Computed values

[r2SCAN meta-GGA] Ti3VMo2Ru2N4 [C2]: mean Ti–neighbor distance (3 nearest neighbors) = 2.077 Å, mean V–neighbor distance (3 nearest neighbors) = 2.008 Å